Calculated properties

Task: estimate the PBE result for Ga$_3$P$_2$N (Cc).
Answer: mean separation ⟨d⟩ between nitrogen and its 4 closest neighbors 2.027 angstrom

Q: What does r²SCAN give for InGa$_2$AlAs$_2$N$_2$ (Cm)?
A: The mean separation ⟨d⟩ between nitrogen and its 4 closest neighbors is 2.107 angstrom and the mean separation ⟨d⟩ between arsenic and its 4 closest neighbors is 2.408 angstrom.

Task: estimate the LDA result for B$_2$PN (Cm).
Answer: mean separation ⟨d⟩ between nitrogen and its 4 closest neighbors 1.662 angstrom and mean separation ⟨d⟩ between phosphorus and its 4 closest neighbors 1.878 angstrom

Q: What does PBEsol give for In$_3$GaAsN$_3$ (Pm)?
A: The mean separation ⟨d⟩ between nitrogen and its 4 closest neighbors is 2.156 angstrom and the mean separation ⟨d⟩ between arsenic and its 4 closest neighbors is 2.514 angstrom.

Q: What does PBEsol give for B3As2N (Cmc21)?
A: The mean separation ⟨d⟩ between nitrogen and its 4 closest neighbors is 1.619 angstrom.

Task: estimate the PBE result for Ca$_2$Mg$_4$AsN$_3$ (Cm).
Answer: mean separation ⟨d⟩ between nitrogen and its 4 closest neighbors 2.229 angstrom and mean separation ⟨d⟩ between arsenic and its 4 closest neighbors 2.582 angstrom